## alpha-Al2O3, H-C pair (H_i–C_Al), charge -1, spin 1/2, about C1 symmetry, nucleus: Al with 6 O at 1.77 to 2.04 Å, 2.79 Å from the atom with the most spin
HSE06 hybrid DFT results
remark: this charge is never the stable one; the isotropic part lacks core polarization
isotropic ²⁷Al HFCC: 26.9 MHz
b(²⁷Al) = (A_∥ − A_iso)/2: 2.09 MHz

## wurtzite AlN (space group P63mc), vacancy of N, charge -2, spin 1/2, about Cs symmetry, nucleus: Al with 4 N at 1.87 to 1.91 Å, 3.35 Å from the atom with the most spin, mean of 2 alike
PBEsol on HSE06 geometries results
remark: the isotropic part lacks core polarization
isotropic ²⁷Al HFCC: 17.2 MHz
b(²⁷Al) = (A_∥ − A_iso)/2: 1.02 MHz